Simulation summary

| compound | space group | functional | magnetization M [μB/atom] |
|---|---|---|---|
| ScCuGe | P-62m, hexagonal | r²SCAN | 0.00 |
| Ti3SnO8 | P-421m, tetragonal | r²SCAN | 0.00 |